Computed values

Rb2Li2GeO4 (space group C2/m) | LDA | directional harmonic mean hole mass ⟨1/mh*⟩⁻¹ 1.914 m_e
Ag₃TiF₇ (space group R3m, #160) | HSE06 | computed band-gap energy 3.3 eV